DFT results

Within DFT (r2SCAN), an O vacancy with 2 F added, near the interface between amorphous SiO2 and the amorphous InGaZnO4 beneath it (model 2) (1.2 Å into the amorphous InGaZnO4 from interface 1) (remark: one site in one model; not checked against measurements) is found to have a binding energy (positive if bound) relative to 2 free F atoms (charge 0 before and after) of 9.83 eV.
missing O atom with 2 F atoms added, near the boundary of amorphous Al2O3 on amorphous InGaZnO4 (6.4 Å into the amorphous InGaZnO4 from interface 1) was studied in DFT (r2SCAN) (remark: one site in one model; the defect moves or rebonds away from this site; a lower structure may be missing; not checked against measurements), where its binding energy (positive if bound) relative to 2 free F atoms (Fermi level at the VBM of amorphous InGaZnO4) equals 5.01 eV, its binding energy (positive if bound) relative to 2 free F atoms (Fermi level at mid-gap of amorphous InGaZnO4) equals 6.52 eV and its binding energy (positive if bound) relative to 2 free F atoms (Fermi level at the CBM of amorphous InGaZnO4) equals 8.03 eV.
Within DFT (r2SCAN), missing O atom with 2 F atoms added, near the boundary of amorphous HfO2 on amorphous InGa3Zn2O8 (2.0 Å into the amorphous HfO2 from interface 1) (remark: one site in one model; includes a wider rearrangement of the stack; a lower structure may be missing; not checked against measurements) is found to have a binding energy (positive if bound) relative to 2 free F atoms (charge +2 before and after) of 5.94 eV, a binding energy (positive if bound) relative to 2 free F atoms (Fermi level at the VBM of amorphous InGa3Zn2O8) of 5.94 eV, a binding energy (positive if bound) relative to 2 free F atoms (Fermi level at mid-gap of amorphous InGa3Zn2O8) of 6.10 eV and a binding energy (positive if bound) relative to 2 free F atoms (Fermi level at the CBM of amorphous InGa3Zn2O8) of 7.81 eV.
Within DFT (r2SCAN), missing O atom with 2 F atoms added, near the boundary of amorphous Al2O3 on amorphous SiO2 (1.2 Å into the amorphous Al2O3 from interface 1) (remark: one site in one model; includes a wider rearrangement of the stack; not checked against measurements) is found to have a binding energy (positive if bound) relative to 2 free F atoms (charge 0 before and after) of 13.70 eV and a binding energy (positive if bound) relative to 2 free F atoms (Fermi level at the CBM of amorphous Al2O3) of 13.70 eV.
missing O atom with 2 F atoms added, near the boundary of amorphous Al2O3 on amorphous In3GaZn2O8 (0.4 Å into the amorphous Al2O3 from interface 2) was studied in HISS (remark: one site in one model; a nearby site is lower; a lower state of another sort isn't counted; includes a wider rearrangement of the stack; a lower structure may be missing; not checked against measurements), where its binding energy (positive if bound) relative to 2 free F atoms (Fermi level at the VBM of amorphous In3GaZn2O8) equals 4.30 eV, its binding energy (positive if bound) relative to 2 free F atoms (Fermi level at mid-gap of amorphous In3GaZn2O8) equals 7.48 eV and its binding energy (positive if bound) relative to 2 free F atoms (Fermi level at the CBM of amorphous In3GaZn2O8) equals 10.67 eV.
an O vacancy with added 2 F near the interface of amorphous HfO2 on amorphous InGaZn4O7 (2.7 Å into the amorphous InGaZn4O7 from interface 1) was studied in HISS (remark: one site in one model; includes a wider rearrangement of the stack; not checked against measurements), where its binding energy (positive if bound) relative to 2 free F atoms (charge 0 before and after) equals 10.44 eV.
Within hybrid DFT (HSE06), an O vacancy with added 2 F near the interface of amorphous HfO2 on amorphous InGaZnO4 (0.8 Å into the amorphous InGaZnO4 from interface 1) (remark: one site in one model; a nearby site is lower; a lower state of another sort isn't counted; includes a wider rearrangement of the stack; a lower structure may be missing; not checked against measurements) is found to have a binding energy (positive if bound) relative to 2 free F atoms (Fermi level at the VBM of amorphous InGaZnO4) of 3.11 eV, a binding energy (positive if bound) relative to 2 free F atoms (Fermi level at mid-gap of amorphous InGaZnO4) of 5.74 eV and a binding energy (positive if bound) relative to 2 free F atoms (Fermi level at the CBM of amorphous InGaZnO4) of 8.36 eV.
an O vacancy with added 2 F near the interface of amorphous Al2O3 on amorphous InGaZn4O7 (0.2 Å into the amorphous InGaZn4O7 from interface 2) was studied in DFT (r2SCAN) (remark: one site in one model; not checked against measurements), where its binding energy (positive if bound) relative to 2 free F atoms (charge 0 before and after) equals 10.65 eV.
Within HISS, missing O atom with 2 F atoms added, near the boundary of amorphous HfO2 on amorphous SiO2 (1.2 Å into the amorphous HfO2 from interface 1) (remark: one site in one model; a nearby site is lower; a lower state of another sort isn't counted; a lower structure may be missing; includes a wider rearrangement of the stack; not checked against measurements) is found to have a binding energy (positive if bound) relative to 2 free F atoms (Fermi level at the VBM of amorphous HfO2) of 3.46 eV and a binding energy (positive if bound) relative to 2 free F atoms (Fermi level at mid-gap of amorphous HfO2) of 9.81 eV.
an N vacancy with added 2 F near the interface of Al2O3 on GaN(0001) (1.5 Å into the GaN from interface 1, the Ga face, (0001), of GaN against Al2O3) was studied in HISS (remark: one site in one model; the defect moves or rebonds away from this site; includes a wider rearrangement of the stack; not checked against measurements), where its binding energy (positive if bound) relative to 2 free F atoms (charge +1 before and after) equals 8.61 eV, its binding energy (positive if bound) relative to 2 free F atoms (Fermi level at the VBM of GaN) equals 4.79 eV and its binding energy (positive if bound) relative to 2 free F atoms (Fermi level at mid-gap of GaN) equals 8.61 eV.
Within hybrid DFT (HSE06), a near-interface O vacancy with 2 incorporated F atoms in an amorphous Al2O3/bixbyite In2O3(001) stack (1.9 Å into the amorphous Al2O3 from interface 1) (remark: one site in one model; includes a wider rearrangement of the stack; a lower structure may be missing; not checked against measurements) is found to have a binding energy (positive if bound) relative to 2 free F atoms (Fermi level at the VBM of bixbyite In2O3) of 3.02 eV, a binding energy (positive if bound) relative to 2 free F atoms (Fermi level at mid-gap of bixbyite In2O3) of 5.63 eV and a binding energy (positive if bound) relative to 2 free F atoms (Fermi level at the CBM of bixbyite In2O3) of 8.23 eV.
missing O atom with 2 F atoms added, near the boundary of amorphous HfO2 on amorphous In3GaZn2O8 (0.0 Å into the amorphous HfO2 from interface 2) was studied in DFT (r2SCAN) (remark: one site in one model; includes a wider rearrangement of the stack; a lower structure may be missing; not checked against measurements), where its binding energy (positive if bound) relative to 2 free F atoms (charge +2 before and after) equals 5.92 eV, its binding energy (positive if bound) relative to 2 free F atoms (Fermi level at the VBM of amorphous In3GaZn2O8) equals 6.36 eV, its binding energy (positive if bound) relative to 2 free F atoms (Fermi level at mid-gap of amorphous In3GaZn2O8) equals 7.54 eV and its binding energy (positive if bound) relative to 2 free F atoms (Fermi level at the CBM of amorphous In3GaZn2O8) equals 8.72 eV.